DFT results

Within r²SCAN, the Hᵢ–P_{Si} pair in quartz (SiO₂) (P3₂21) (net spin moment: 0 μB for charge 0, 1 μB for charge -1) (remark: one charge is never the lowest (negative U); one vibration describes it poorly; from an extrapolated curve; such values missed their lab check) is found to have a S_HR in charge state -1, from the geometry of charge state 0 of 88.

Within HSE, the P_{N} defect in wurtzite AlN (total spin moment of 0 μB in the +2 charge state and 1 μB in the +1 charge state, with a metastable structure in the +2 charge state) (remark: a lower electronic state was found; one vibration describes it poorly; such values missed their lab check) is found to have a S_HR in charge state +2, from the geometry of charge state +1 of 21, an effective harmonic phonon energy of the q = +2 potential energy curve in the +2/+1 configuration coordinate diagram of 46 meV, a S_HR in charge state +1, from the geometry of charge state +2 of 56, an effective harmonic phonon energy of the q = +1 potential energy curve in the +2/+1 configuration coordinate diagram of 54 meV and an emission FWHM at 0 K for electron capture in charge state +2 of 0.54 eV.

Within r²SCAN, the P_{O} defect in monoclinic Ga₂O₃ (on O bonded to 4 Ga at 2.01 Å on average, magnetization 1 μB per cell at charge +4 and 0 μB per cell at charge +3) (remark: it has rearranged away from the named sites; one charge is never the lowest (negative U); the same atoms are lower as another defect; an unsure charge correction; one vibration describes it poorly; such values missed their lab check) is found to have a S_HR in charge state +4, from the geometry of charge state +3 of 38, an effective harmonic phonon energy of the q = +4 potential energy curve in the +4/+3 configuration coordinate diagram of 25 meV, a S_HR in charge state +3, from the geometry of charge state +4 of 61, an effective harmonic phonon energy of the q = +3 potential energy curve in the +4/+3 configuration coordinate diagram of 26 meV and an emission FWHM at 0 K for electron capture in charge state +4 of 0.40 eV.